Crystal & Space group & Method & Bulk modulus K [GPa] \\
\hline
beta-YF3-type SmF$_{3}$ & - & DFT (r2SCAN) & 127 \\
tetragonal LaRuSb$_{2}$ & #129 & r2SCAN+rVV10 & 84 \\